First-principles data

Ir(111) surface carrying 1.3 adsorbed oxygen atoms per nm², with no termination before adsorption, lateral cell area of 0.76 nm² by r2SCAN+rVV10 (remark: from a provisional projection) => ⟨ICOHP⟩ of intact Ir–Ir back bonds, before modification, surface Ir sites taking up 1 added O -1.53 eV, mean ICOHP of the intact Ir–Ir back bonds after modification, for surface Ir bonded to 1 added O -1.35 eV